Calculated properties

LaPtPdIn2 (#129) | r²SCAN (remark: doubtful: it relaxed to a cell whose proportions differ from the given one's by over 8%) | cell volume per atom 22.9 Å^3/atom
Zr2AgNi3In2 (#115), +3% uniaxial strain along [001] | HSE | cell volume per atom 16.5 Å^3/atom
NbPt2Se4Te2 (Cm) | r²SCAN+rVV10 | cell volume per atom 23.8 Å^3/atom
AtIBr2 (#36), at 2 GPa | PET-MAD-S 1.6+D3(BJ) (machine-learned potential) | cell volume per atom 34.6 Å^3/atom